Calculated properties

Al4PAsSb2 (P1), neutral P vacancy, 32-atom cell / r²SCAN / calculated gap between filled and empty levels 0.000 eV
RbTiPBr2 (P-6m2), (11-20) surface, 8.4 Å film / r²SCAN (remark: doubtful: it includes the strain energy of another functional's geometry) / surface energy -0.09 J/m²
CuZnO2 (P-4m2), point defect Mn_{Zn}, 1-in-8 replacement / PBE (remark: doubtful) / largest spin moment on one atom 1.398 μB
Au10SbAs (R32) / PBEsol / volume 17.7 Å³ per atom